Computed values

Pd₂BaAs₂ (C2/m) by r2SCAN+rVV10 → E_form -0.84 eV/atom
Sr3TiNb4O15 (P4bm) by r2SCAN, an upper bound → energy gain from the polar distortion 4.3 meV per atom, polarisation reversal barrier 4.3 meV per atom
Rh₂Nb₃Li₁₇Te₈ (P4/nmm), wavelength: 633, thickness: 10 by DFT-PBEsol → average 400–700 nm optical absorption per particle volume for a small spherical nanoparticle in water 9.7 μm² per μm³, average 700–1350 nm optical absorption per particle volume for a small spherical nanoparticle in water 8.2 μm² per μm³, average interband ε_2 from 800 to 2500 nm 8.4
SrNaN (P4/nmm) by rev-vdW-DF2 → D_calc 4.01 g/cm³, energy relative to competing phases 240 meV per atom
Bi₂Tl₂Pt (P4bm) by r2SCAN+rVV10, for the best-conducting or the mean polarisation → lowest plasmon energy ħω_p (highest-conductivity or averaged polarization) 11.23 eV
NaBrO₂ (C2/c) by DFT-HSE06 → theoretical bandgap energy 3.21 eV
BeSrH₄ (I4₁/amd) by DFT-HSE06 → theoretical minimum direct band gap 4.02 eV
trigonal Ge₂Sb₂Te₅ by optB86b-vdW → magnetic moment per atom 0.00 μ_B/atom